r2SCAN on HSE06 geometries run on monoclinic ZrO2, complex of substitutional germanium on the zirconium site and substitutional strontium on the zirconium site, charge -1, spin 1/2, about C1 symmetry, nucleus: O with 1 Ge at 1.85 Å, 1 O at 2.12 Å, 1 Zr at 2.17 Å and 1 Sr at 2.54 Å, 2.12 Å from the atom with the most spin (remark: this charge is never the stable one) finished: ¹⁷O quadrupole coupling constant = 7.50 MHz, atomic spin population (Voronoi partitioning) = 0.463 electrons
r2SCAN on HSE06 geometries run on monoclinic HfO2 [P21/c], Ti on Hf's site next to interstitial O, charge +1, spin 1/2, about C1 symmetry, nucleus: O with 3 Hf at 2.04 to 2.13 Å and 1 O at 2.33 Å, 2.33 Å from the atom with the most spin finished: ¹⁷O quadrupole coupling constant = 0.98 MHz, atomic spin population (Voronoi partitioning) = 0.094 electrons
HSE run on MgO [Fm-3m], Sc on Mg's site next to Ti on Mg's site, charge +1, spin 1, about C2v symmetry, nucleus: O with 5 Mg at 2.08 to 2.12 Å and 1 Ti at 2.16 Å, 2.16 Å from the atom with the most spin, mean of 2 alike (remark: the sign means little, as η is near 1) finished: ¹⁷O quadrupole coupling constant = 0.34 MHz, quadrupolar asymmetry parameter η_Q = 0.95
r2SCAN on HSE06 geometries run on alpha-Al2O3, complex of substitutional hafnium on the aluminum site and substitutional zinc on the aluminum site, charge +1, spin 1/2, about C1 symmetry, nucleus: O with 3 Al at 1.84 to 1.94 Å and 1 Zn at 1.91 Å, 3.08 Å from the atom with the most spin (remark: HSE06, which gave the structure, may spread the hole too far) finished: ¹⁷O quadrupole coupling constant = 2.19 MHz, atomic spin population (Voronoi partitioning) = 0.055 electrons